DFT results

* lithium nitride hydride (I41/a, No. 88): PBE+D3(BJ) formation energy -0.5 eV/atom
* Ta2NbAsO10 (Amm2): PBE0 calculated Eg^dir 5.630 eV
* willemite-II Si3N4 (I-43d), -1.5% biaxial strain in the (111) plane: GGA-PBE static k value 9; vs experiment: unstrained Si3N4 (phase not stated): static permittivity 7 (298 K)
* BaSrZr2O6 (Amm2), +4.5% shear strain between [010] and [001]: GGA-PBEsol (remark: doubtful) reciprocal of the direction-averaged inverse hole effective mass 1.772 m_e